First-principles data

Q: What does transition-state theory on HSE06-D3(BJ)//r2SCAN+rVV10 give for the reaction GeH4(g) + Cl* → GeH3* + HCl(g) (exchange with a surface group; the two bonds swap partners) at a surface Si atom that is rebonded to a step on chlorine-terminated Si(001)-2×1 surface with SB steps in the rebonded configuration (4.73 nm² simulation cell) (remark: not checked against measurements)?
A: The lg(r/s⁻¹) per free surface site, gas → TS, 1 Torr, 400 °C is -7.5, the lg(r/s⁻¹) per free surface site, gas → TS, 1 Torr, 600 °C is -4.9, the lg(r/s⁻¹) per free surface site, gas → TS, 1 Torr, 800 °C is -3.3, the lg(r/s⁻¹) per free surface site, gas → TS, 1 Torr, 1000 °C is -2.1, the log10 of the rate constant in s⁻¹ from the adsorbed state at 400 °C is -0.1 and the log10 of the rate constant in s⁻¹ from the adsorbed state at 600 °C is 2.8.